Compound  Space group  Functional  Calculated bandgap energy [eV]
BaHf(BO3)2  No. 167  hybrid DFT (HSE06)  6.59